Calculated properties

Q: What does HSE06 give for substitutional Sc on the Al site complexed with an Al vacancy defect in aluminum nitride (AlN) (charge -1, spin 1, about Cs symmetry, nucleus: N with 4 Al at 1.88 to 1.90 Å, 2.9 Å from the atom with the most spin, mean of 2 alike)?
A: The isotropic ¹⁴N hyperfine coupling a is 1.83 MHz, the axial ¹⁴N hyperfine coupling b (A∥ = a + 2b) is 1.03 MHz, the quadrupole coupling eQVzz/h of ¹⁴N is -0.04 MHz, the net spin on the atom (in its Voronoi cell) is 0.034 electrons, the net s spin on the atom (in its PAW sphere) is 0.002 electrons and the net p spin on the atom (in its PAW sphere) is 0.025 electrons.